First-principles data

r²SCAN+rVV10 run on Rb2Bi2NpS6 (C2/m) finished: Rb 4p orbital occupancy per atom = 6.0, DOS-weighted average of E − E_VBM over occupied Rb 4p states = -10.81 eV, Bi 6s orbital occupancy per atom = 2.0, DOS-weighted average of E − E_VBM over occupied Bi 6s states = -9.91 eV, Bi 6p orbital occupancy per atom = 2.1, Np 6d orbital occupancy per atom = 2.3